PBEsol predicts that AgPdSr (space group P6̄m2, No. 187) has an electronic density of states near the Fermi level (within about 0.2 eV) of 0.329 states/eV per atom, an average Fermi velocity of 8.138 10⁵ m/s, a direction-averaged ωp of 4.893 eV, a Drude plasma frequency for light polarized in the basal plane of 5.394 eV, an intraband plasma frequency ωp (E ∥ c) of 3.692 eV and a direction-averaged resistivity scaling figure of merit (ρ0λ) of 16.60 10⁻¹⁶ Ω m². r2SCAN gives CuV (space group Pm3̄m, No. 221) an electronic density of states near the Fermi level (within about 0.2 eV) of 0.769 states/eV per atom and an average Fermi velocity of 2.179 10⁵ m/s. PBEsol gives Ta₇Zr (space group P4/mmm, No. 123) an electronic density of states near the Fermi level (within about 0.2 eV) of 1.499 states/eV per atom, a Voigt–Reuss–Hill shear modulus of 54.17 GPa, a polycrystalline Young's modulus (Hill) of 148.1 GPa, an elastic stiffness c11 of 265.6 GPa, an elastic stiffness c12 of 139.4 GPa and an elastic stiffness c13 of 156.9 GPa. HSE06 predicts that BaTeSe₂ (space group P4mm, No. 99) (-2% isotropic strain within the (001) plane) (remark: doubtful: the k-mesh, or the interpolation on it, may be too coarse) has an electronic density of states near the Fermi level (within about 0.2 eV) of 0.137 states/eV per atom.